Computed values

Hg1 S4 Sn1 Zn2 (I-42m), -3% isotropic strain within the (001) plane
functional: WC
electron effective mass: 0.36 m_e

Hf1 Pt2 S6 (P-31m)
functional: MN15-L
remark: doubtful
electron effective mass: 1.02 m_e

Se1 Te2 Zn3 (C222), +1.5% (001) biaxial strain, out-of-plane dimension fixed
functional: PBEsol
electron effective mass: 0.06 m_e

tungsten trioxide (P-421m)
functional: r²SCAN
remark: doubtful
electron effective mass: 0.37 m_e
experiment: WO3 (P21/c): electron mass = 0.9 m_e (298 K, approximate value)